{"compound": "Fe-Co-Mn-Ni compound Fe₆Co₄MnNi", "space_group": "C2/m", "method": "PET-OMat-S (machine-learned potential)", "shear modulus (Hill average) [GPa]": 71.47, "Young's modulus (Hill average) [GPa]": 186.9, "Poisson's ratio (Hill average)": 0.308, "longitudinal speed of sound in a polycrystal [km/s]": 5.560, "transverse speed of sound in a polycrystal [km/s]": 2.931, "elastic Debye temperature [K]": 433.7}
{"compound": "Nb4Co3Ir", "space_group": "I4/mmm", "method": "MACE-MPA-0 (machine-learned potential)", "shear modulus (Hill average) [GPa]": 60.98, "Young's modulus (Hill average) [GPa]": 166.4, "highest zone-centre vibration of the computed cell [cm⁻¹]": 237.4, "energy of mixing from NbIr and NbCo in the P4/mmm structure [meV/atom]": 9.763, "Poisson's ratio (Hill average)": 0.365, "longitudinal speed of sound in a polycrystal [km/s]": 5.242}